* gaseous OsOF, name: fluorooxoosmium: ωB97X-D3(BJ) Hirshfeld charge on the Os atom 0.42 e, Hirshfeld charge on the O atom -0.21 e, Hirshfeld charge on the F atom -0.21 e, Hirshfeld spin population on the Os atom 0.95, Hirshfeld spin population on the O atom 0.05, Hirshfeld spin population on the F atom 0.01
* gaseous OsO3F, name: fluorotrioxoosmium: ωB97X-D3(BJ) Hirshfeld charge on the Os atom 0.89 e, least positive Hirshfeld charge on one O atom -0.24 e, most positive Hirshfeld charge on one O atom -0.23 e, Hirshfeld charge on the F atom -0.19 e, Hirshfeld spin population on the Os atom 0.49, lowest Hirshfeld spin population on one O atom 0.01
* gaseous OsOCl4, name: tetrachlorooxoosmium: ωB97X-D3(BJ) Hirshfeld charge on the Os atom 0.55 e, Hirshfeld charge on the O atom -0.10 e, Hirshfeld charge on each Cl atom -0.11 e
* gaseous OsS⁻, quartet, anion of: osmium monosulfide: ωB97X-D3(BJ) Hirshfeld charge on the Os atom -0.48 e, Hirshfeld charge on the S atom -0.52 e, Hirshfeld spin population on the Os atom 2.59, Hirshfeld spin population on the S atom 0.41